DFT results

When TiCoIn [Cmcm] is calculated with r2SCAN, the volume is 16.9 Å³/atom.
When K3Cr3TiO8 [R-3m] is calculated with r2SCAN+U, the electron effective mass is 3.20 m_e.